Calculated properties

MgAu3Al5 (No. 44), temperature: melting, phases: both by ab initio molecular dynamics (PBEsol, at a learned potential's melting point) (remark: with its light atoms made heavier) => mean atomic D_liq at the calculated T_m (ab initio MD) 0.8 10⁻⁵ cm²/s